DFT results

CaFeSi2O6 (C2/c)
functional: hybrid DFT (HSE06)
Young's modulus calculated with HSE06: 125 GPa
modulus of rigidity: 48 GPa
K: 108 GPa
smallest directional shear modulus: 21.6 GPa
universal elastic anisotropy factor: 1.625
measured: shear modulus = 61 GPa (hedenbergite, single crystal, 298 K, isotropic average), bulk modulus = 119 GPa (hedenbergite, powder, isothermal, pressure derivative assumed 4, static compression)